Computed values

When RbClF2 [C2/m] (on the lattice of CsClF2) is calculated with HSE06 hybrid DFT, the theoretical band gap is 5.5 eV.

When CdZn3Cu2Ru2 [Fmmm] (+1% biaxial strain in the (001) plane) is calculated with SevenNet-0 (machine-learned potential) (remark: without LO-TO splitting), the highest zone-center phonon frequency is 232 cm-1.

When SrZn4Si3 [P4/mmm] (on the lattice of CaZn4Si3) is calculated with mBEEF, the density of states within about 0.2 eV of the Fermi level is 0.182 states/eV per atom.

We ran r2SCAN meta-GGA on PbSrSe2 [P4/mmm] and found that its mean electron effective mass is 0.17 m_e.

When In3ZnSr2 [Cm] is calculated with DFT (PBEsol), the formation energy is -0.4 eV/atom.

We ran r2SCAN meta-GGA on Ni8MoCr [P4/m] and found that its formation energy is 0.0 eV/atom.

When HgCu2GeTe2SSe [Cm] is calculated with r2SCAN meta-GGA, the volume is 25 Å³/atom.

When InNH2 [R3m] is calculated with PBEsol+D3, the volume is 12 Å³/atom.

When Rb2AuCuSe2 [C2/m] (+2% uniaxial strain along [100]) is calculated with r2SCAN meta-GGA, the lowest optical phonon at the zone centre (negative if imaginary) is 28.34 cm⁻¹, the mean electronic relative permittivity is 4.417 and the long-wavelength refractive index (mean over directions) is 2.102.

When Zr3Pb4O10 [I4/mmm] is calculated with mTASK, the hole mass (harmonic mean over directions) is 0.678 m_e.

We ran HLE16 on Sb2SSeTe [P21/m] and found that its hole mass (harmonic mean over directions) is 0.238 m_e.

We ran PBEsol+D3 on Bi2MgO4 [C2/m] and found that its theoretical band gap is 2.1 eV.